When an O atom (bonded to 1 In, 2 Ga and 1 Zn; 3.81 Å from the defect) at interstitial H (charge +1; as a hydroxyl; nearest metals Ga at 2.3 Å, Zn at 2.6 Å, Zn at 2.7 Å, Ga at 2.9 Å and In at 3.1 Å) in reduced-density amorphous InGaZnO$_{4}$ (ρ = 5.53 g cm⁻³) is calculated with HSE06 on r2SCAN geometries (remark: such values missed their lab check; a learned potential made the glass; the sign means little, as η is near 1), the quadrupole coupling C_Q of ¹⁷O is -2.53 MHz.